{"formula": "the reaction Ta(NH2)F2* + H* → Ta(NH2)F* + HF* on N-terminated ε-TaN(10-11)", "xc": "RPBE//rev-vdW-DF2", "remark": "freeing the products takes more than this barrier; a reactant or product has no intact minimum", "activation barrier from the separately adsorbed reactants [eV]": 2.50}
{"formula": "amorphous HfO2 with 6.7×10¹⁴ OH/cm²", "case": "inhibitor layer of (tert-butyl)(dimethylamino)dimethylsilane (bound by SiMe2(tBu)(NMe2) + H* → SiC6H15* + C2H7N), 1.19 nm² supercell", "xc": "ωB97M-V//r2SCAN+rVV10", "remark": "r2SCAN+rVV10 missed its lab check on layers' densities and losses; one patch of a glass that a learned potential made; this layer may not form", "reaction energy per added molecule (from 0 to 0.8 per nm²) [eV]": -1.10, "reaction energy per added molecule (from 0.8 to 1.7 per nm²) [eV]": -1.36, "reaction energy per added molecule (from 1.7 to 2.5 per nm²) [eV]": -0.01}